Compound  System  Method  Remark  Mean bond length of peroxide O bound to 2 cations (at the surface) [Å]  Mean Bader charge of peroxide O bound to 2 cations (at the surface) [e]
freestanding (100)-oriented rutile SnO2 (P42/mnm) film 6 cation layers thick  peroxo groups on both faces, from 1 extra O on each per 30 Å², 2×1 cell  r2SCAN+rVV10  not checked against measurements  2.14  -0.71